DFT results

Calculations on MgO₈Zn₇ (R3m, rhombohedral) (-1.5% (101̄0) biaxial strain, out-of-plane dimension fixed) with DFT (PBE) yield a directionally averaged hole effective mass (harmonic mean) of 0.537 m_e, a strain energy of 5.538 meV atom⁻¹ and a mean in-plane stress (negative in compression) of -4.607 GPa. Calculations on Au₃GeSnZn₃ (Pm, monoclinic) with rSCAN (remark: doubtful: it includes the strain energy of another functional's geometry) yield a formation energy per atom of 0.0 eV atom⁻¹. Calculations on Pb₄SSe₄Sn₂Te (Amm2, orthorhombic) with r2SCAN meta-GGA (remark: doubtful: the gap is so narrow that the bands may be crossed or inverted) yield a computed energy band gap of 0.1 eV. With DFT (PBEsol), we obtain for COW₂ (P6̄m2, hexagonal) (at p = 15 GPa) a cell volume per atom of 10 A^3/atom. With r2SCAN meta-GGA, we obtain for Ti₃Zn (Pm3̄m, cubic) a C44 of 62.35 GPa, a Poisson's ratio (Hill) of 0.292, a longitudinal sound speed in the polycrystalline material of 5.933 km/s, a polycrystalline shear wave velocity of 3.217 km/s and an elastic-constant Debye temperature TD of 424.1 K. Calculations on PbZnSeTe (R3m) with r2SCAN meta-GGA (remark: doubtful: it includes the strain energy of another functional's geometry) yield a formation energy per atom of -0.5 eV atom⁻¹. With PET-OMAD-S+D3(BJ) (machine-learned potential), we obtain for InN₂Sc (R3̄m, rhombohedral) (under biaxial strain of +2% in the (101̄0) plane) a cell volume per atom of 12 A^3/atom. With rev-vdW-DF2, we obtain for HgSSnTe (Amm2, orthorhombic) a cell volume per atom of 27 A^3/atom.